Computed values

RaNaPS4 (#11) | r²SCAN+rVV10 shifted to the HSE06 gap | energy at which direct absorption first reaches 1 per micrometre: 4.04 eV | calculated absorption onset relative to the band gap: 0.58 eV | energy at which direct absorption first reaches 10 per micrometre: 4.73 eV | 589 nm absorption coefficient due to k-conserving transitions: 0.00 per μm | ideal solar conversion efficiency of a 0.5 micron thick PV cell without phonon-assisted absorption: 0.2 %
Ca3Ni3As4O16 (#14) | r²SCAN+U shifted to the HSE06 gap | energy at which direct absorption first reaches 1 per micrometre: 4.18 eV | calculated absorption onset relative to the band gap: 0.35 eV | energy at which direct absorption first reaches 10 per micrometre: 5.91 eV | 589 nm absorption coefficient due to k-conserving transitions: 0.00 per μm | ideal solar conversion efficiency of a 0.5 micron thick PV cell without phonon-assisted absorption: 0.0 %
C11H12ClNO4 (P-1) | r²SCAN+rVV10 shifted to the HSE06 gap | energy at which direct absorption first reaches 1 per micrometre: 3.22 eV | calculated absorption onset relative to the band gap: 0.02 eV | energy at which direct absorption first reaches 10 per micrometre: 3.29 eV | 589 nm absorption coefficient due to k-conserving transitions: 0.00 per μm | ideal solar conversion efficiency of a 0.5 micron thick PV cell without phonon-assisted absorption: 2.5 %
Mn2AgCs3Br8 (#164) | r²SCAN+U+rVV10 shifted to the HSE06 gap | energy at which direct absorption first reaches 1 per micrometre: 4.30 eV | calculated absorption onset relative to the band gap: 0.55 eV | energy at which direct absorption first reaches 10 per micrometre: 5.00 eV | 589 nm absorption coefficient due to k-conserving transitions: 0.00 per μm | ideal solar conversion efficiency of a 0.5 micron thick PV cell without phonon-assisted absorption: 0.0 %
CoSb2S2O4F12 (#2) | r²SCAN+U+rVV10 shifted to the HSE06 gap | energy at which direct absorption first reaches 1 per micrometre: 4.39 eV | calculated absorption onset relative to the band gap: 0.01 eV | energy at which direct absorption first reaches 10 per micrometre: 4.51 eV | 589 nm absorption coefficient due to k-conserving transitions: 0.00 per μm | ideal solar conversion efficiency of a 0.5 micron thick PV cell without phonon-assisted absorption: 0.0 %
dilithium tartrate (C4H4Li2O6) (#5) | r²SCAN+rVV10 shifted to the HSE06 gap | energy at which direct absorption first reaches 1 per micrometre: 6.50 eV | calculated absorption onset relative to the band gap: 0.16 eV | energy at which direct absorption first reaches 10 per micrometre: 6.57 eV | 589 nm absorption coefficient due to k-conserving transitions: 0.00 per μm | ideal solar conversion efficiency of a 0.5 micron thick PV cell without phonon-assisted absorption: 0.0 %
CdCa9O10 (#12) | r²SCAN shifted to the HSE06 gap | energy at which direct absorption first reaches 1 per micrometre: 5.16 eV | calculated absorption onset relative to the band gap: 0.07 eV | energy at which direct absorption first reaches 10 per micrometre: 5.76 eV | 589 nm absorption coefficient due to k-conserving transitions: 0.00 per μm | ideal solar conversion efficiency of a 0.5 micron thick PV cell without phonon-assisted absorption: 0.0 %
LaLiS2 (#14) | r²SCAN shifted to the HSE06 gap | energy at which direct absorption first reaches 1 per micrometre: 3.44 eV | calculated absorption onset relative to the band gap: 0.64 eV | energy at which direct absorption first reaches 10 per micrometre: 3.96 eV | 589 nm absorption coefficient due to k-conserving transitions: 0.00 per μm | ideal solar conversion efficiency of a 0.5 micron thick PV cell without phonon-assisted absorption: 1.3 %